Calculated properties

Ta2Hf2MoP5 (No. 187), using the Ta2Nb2MoP5 cell parameters / LDA+SOC / DOS within ~0.2 eV of EF 0.568 states/eV per atom
Ti3TaC (Pm-3m) / HISS / DOS within ~0.2 eV of EF 0.769 states/eV per atom
LaAg2Ga2 (No. 139) / HISS / calculated band gap 0.00 eV
nickel monoboride (No. 141) / DFT (LDA) / calculated band gap 0.00 eV; vs observed: NiB (Cmcm): band gap 0 eV (metallic, no gap)
BeGePAs (No. 24) / DFT-r2SCAN / formation enthalpy -0.29 eV/atom
K2Al2Se3Te (No. 5) / SevenNet-0+D3(BJ) (machine-learned potential) / formation enthalpy -1.03 eV/atom
Cr2O (No. 164) / DFT-r2SCAN (remark: not the ground state; doubtful) / DOS within ~0.2 eV of EF 1.251 states/eV per atom / ⟨vF⟩ 2.659 10⁵ m/s
Al7P2As4Sb (No. 160) / DFT-PBEsol (remark: without LO-TO splitting) / ω_max(Γ) 441 cm⁻¹